Calculated properties

Task: estimate the result of a mean-field microkinetic model on r2SCAN+rVV10//rev-vdW-DF2 (worse than guessing on published processes) for thermal ALD of W on W(110) from WF6, then N2H4 (doses: 10 Pa for 2 s then 100 Pa for 10 s, with 5 s purges) (remark: this model missed its lab check; saturation is unsure, as dense layers rebuild the surface; no growth of W, with solid W2N favoured; that may be false, as this functional puts deposition too far uphill).
Answer: net per-cycle W growth at 100 °C 0.00 atoms/nm², net per-cycle W growth at 200 °C 0.00 atoms/nm² and net per-cycle W growth at 300 °C 0.0050 atoms/nm²

Q: What does HSE06 on r2SCAN geometries give for an In atom (bonded to 5 O; 2.93 Å from the defect) at interstitial H (charge -1; as a hydroxyl; nearest metals Zn at 2.6 Å, In at 2.9 Å, In at 2.9 Å, Ga at 3.0 Å and In at 3.1 Å) in amorphous In-Ga-Zn oxide (In:Ga:Zn = 3:1:1) (remark: such values missed their lab check, which had only other elements; a learned potential made the glass; it may ionize in a larger cell; metals trap two of the electrons, and in HSE06 such forms are almost never as stable as charge +1)?
A: The ¹¹⁵In NQCC (C_Q) is -155 MHz.

Q: What does r2SCAN+rVV10 give for the reaction AlCl3 → AlCl2* + Cl* (dissociative adsorption) on clean monoclinic HfO2(-111) (1.31 nm² cell) (remark: the saddle covers only a later part of the step; so low a frequency is only rough)?
A: The TS imaginary frequency (lower bound) is 62 cm^-1.

Task: estimate the r2SCAN result for a Ga atom (neighbours O at 1.87, 1.91, 1.96 and 2.24 Å; H at 1.64 Å; nearest metal Ga at 2.81 Å; 1.64 Å from the defect) at an O vacancy holding one H (charge +1; as H on metal; the missing O was bonded to 2 In and 2 Ga; nearest metals Ga at 1.8 Å, In at 2.2 Å, Ga at 2.3 Å, In at 2.4 Å and Ga at 3.4 Å) in amorphous oxide of In and Ga in the atomic ratio 2:1 (remark: not checked against measurements; a learned potential made the glass; the structure isn't a minimum in HSE06; without the cell's charged background, about 0.2 eV higher per unit of positive charge; with the core hole its sign may differ).
Answer: initial-state Ga 1s core-level binding energy shift relative to the Ga average in the defect-free film 0.32 eV and Ga 1s binding energy shift without final-state effects, relative to the same atom in the absence of the defect 0.34 eV

Q: What does r2SCAN give for a Zn atom (bonded to 4 O; 3.08 Å from the defect) at interstitial H (charge -1; as a hydroxyl; nearest metals Ga at 2.3 Å, Ga at 2.4 Å, Ga at 2.6 Å, Ga at 2.7 Å and Zn at 3.1 Å) in amorphous Ga-Zn oxide (Ga:Zn = 5:1) (remark: not checked against measurements; a learned potential made the glass; metals trap two of the electrons; without the cell's charged background, about 0.2 eV higher per unit of positive charge; with the core hole its sign may differ)?
A: The initial-state Zn 1s core-level binding energy shift relative to the Zn average in the defect-free film is -0.30 eV and the Zn 1s binding energy shift without final-state effects, relative to the same atom in the absence of the defect is 0.19 eV.

Q: What does r2SCAN with HSE06 band edges give for rhenium at the indium position in InAlP2 in P-4m2, #115?
A: The minimum stable charge q_min is -1 e.

Q: What does r2SCAN on r2SCAN+rVV10 geometries give for a B atom (in BF2; bonded to 2 F, and to N of the surface) of reacted BF3 (split into BF2 (on Al and N) and F (on Al)) on pristine AlN(10-10) (coverage 1.08 per nm²) (remark: other products may be lower; less sure, as electrons probably drifted into a level that the hole pulls down)?
A: The Bader charge on B in the core-hole state, including the charge of the hole is 1.84 e and the core-hole-induced increase in the adsorbate's Bader electron count (overestimates CT) is 1.01.

Task: estimate the r2SCAN result for the substitutional-interstitial Ti-O pair (Ti on the Co site) in Co in Fm-3m, #225 (108-site supercell, 1.83 Å apart, sharing 3 host neighbours, O beside 3 Co).
Answer: minimum O-Co distance 1.81 Å

Q: What does HSE06 give for a defect pair of magnesium at the indium position and molybdenum at the indium position in bixbyite In2O3 in Ia-3, #206 (charge +1, spin 1/2, on the In site with 6 O at a mean 2.18 Å and the In site with 6 O at a mean 2.19 Å, about C1 symmetry, nucleus: In with 6 O at 2.12 to 2.27 Å, 3.4 Å from the atom with the most spin) (remark: the isotropic part lacks core polarization)?
A: The ¹¹⁵In isotropic hyperfine constant is 198 MHz and the b(¹¹⁵In) (A∥ = a + 2b) is 4.83 MHz.

Task: estimate the LAK on r2SCAN geometries result for an H atom (neighbours Zn at 1.68 Å (which has 3 O), Zn at 1.68 Å (3 O); nearest O at 2.87 and 2.94 Å) at an O vacancy holding one H (charge 0; as H on metal; the missing O was bonded to 1 In and 2 Zn; nearest metals Zn at 1.6 Å, Zn at 2.0 Å, In at 2.1 Å, Zn at 3.8 Å and In at 4.0 Å) in low-density amorphous structure of InGaZnO4 at 5.24 grams per cubic centimetre (remark: a learned potential made the glass; it may ionize in a larger cell; this form is never the stable one in HSE06).
Answer: s-channel spin population in the atom's projector augmented-wave sphere 0.026 electrons

Task: estimate the r2SCAN result for a defect pair of a nitrogen-on-boron antisite and oxygen at the nitrogen position in h-BN in P6_3/mmc, #194 (at the measured lattice, charge +1) (remark: such values missed their lab check, which had only other elements).
Answer: B 1s core-electron binding energy shift ΔCEBE referenced to defect-free bulk (initial-state model, mean of 2 atoms at a distance of 1.9 Å from the defect centre) 1.50 eV, ΔEB(B 1s) w.r.t. perfect bulk (initial-state approx., 1 atom, 2.5 Å from defect center) 1.93 eV, ΔEB(B 1s) w.r.t. perfect bulk (initial-state approx., 1 atom, 2.6 Å from defect center) 1.89 eV, B 1s core-electron binding energy shift ΔCEBE referenced to defect-free bulk (initial-state model, mean of 2 atoms at a distance of 3.3 Å from the defect centre) 1.43 eV, ΔEB(B 1s) w.r.t. perfect bulk (initial-state approx., 1 atom, 3.4 Å from defect center) 0.51 eV and ΔEB(B 1s) w.r.t. perfect bulk (initial-state approx., 1 atom, 3.6 Å from defect center) 0.62 eV

Q: What does r2SCAN give for the (11-20) surface plane of TaN in P-6m2, #187 (WC-type structure, 16.1 Å slab, with a stepped cut in a cell of 2.88 × 10.17 Å, on one of the slab's two faces, for the Ta atom 1.76 Å below the outermost atom) (remark: r2SCAN probably overstates the clean faces' magnetism)?
A: The q_Bader is 2.06 e, the minimum Ta-N distance is 2.125 Å and the magnetic moment on the atom is 0.00 μB.

Q: What does HSE06 give for nickel at the zirconium position in monoclinic ZrO2 in P2_1/c, #14 (charge +1, spin 1/2, about C1 symmetry, nucleus: Zr with 7 O at 2.04 to 2.42 Å, 2.42 Å from the atom with the most spin) (remark: hardly checked against measurements for such a metal; a lower, rearranged state exists; the isotropic part is numerically unsure by about 3 MHz; the isotropic part lacks core polarization)?
A: The isotropic ⁹¹Zr HFCC is 6.18 MHz.

Task: estimate the binary-encounter-Bethe (BEB) theory on G0W0 levels//ωB97X-D3(BJ) result for gaseous GeCl3(hfac) (name: trichloro(hexafluoroacetylacetonato)germane) (remark: not checked against measurements).
Answer: total electron-impact ionization cross section Q_ion(100 eV) 29.3 Å², total electron-impact ionization cross section Q_ion(200 eV) 25.0 Å², total electron-impact ionization cross section Q_ion(500 eV) 15.6 Å² and total electron-impact ionization cross section Q_ion(1000 eV) 9.72 Å²

Task: estimate the HSE06 result for a defect pair of aluminum at the zinc position and a hydrogen interstitial defect in ZnTe in F-43m, #216 (in its lowest form at each charge) (remark: not checked against measurements).
Answer: minimum principal component of the elastic dipole tensor for q = 0 (positive = expansive) 0.3 eV, median of the three elastic dipole tensor eigenvalues for the defect with charge 0 (positive when the crystal tends to expand) 1.5 eV and highest principal component of the elastic dipole tensor, P_max (charge state 0, positive for expansion of the host) 1.5 eV

Task: estimate the DD-r2SCAN result for Mg on Si's site next to Si on N's site in beta-Si3N4 in P63/m (on the N site with 3 Si neighbours at a mean 1.74 Å, net spin 0 μB at charge +3 and 1 μB at charge +2) (remark: it has rearranged away from the named sites; such values missed their lab check).
Answer: vertical luminescence energy for conduction-band electron capture, initial defect charge +3 2.87 eV, vertical photoionisation energy for electron release from charge state +2 5.07 eV, vertical emission energy for recombination of a valence band hole with the defect in charge state +2 1.88 eV and vertical absorption energy for exciting a valence band electron to the defect at charge +3 4.08 eV